1. CoZn3 (I4/mmm), (1 1 4) slab, slab: large: RPBE (remark: relaxed again to a volume 8% larger than its try's) DFT (RPBE) adsorption energy for H* -0.25 eV, RPBE adsorption energy of CH3 1.07 eV, energy of adsorption of H minus that of CH3 using the Hammer–Hansen–Nørskov revised PBE (RPBE) functional -1.31 eV